First-principles data

At the GGA-PBEsol level, Mg3Y2Cu in P63/mmc shows a cell parameter a of 5.866 Å and a c of 9.095 Å. According to HSE, FO2STl in P21/m has a mean bond length at the S site for 2-fold coordination of 1.462 Å. At the r2SCAN+SOC level, the (100) facet of RhV in Cmmm (film 17.3 angstroms in thickness) shows a work function φ of 4.59 eV. At the r²SCAN level, the (001) facet of Al3Mn4 in I4/mmm (film 10.4 angstroms in thickness) shows an electronic density of states near the Fermi level (within about 0.2 eV) of 0.956 states/eV per atom.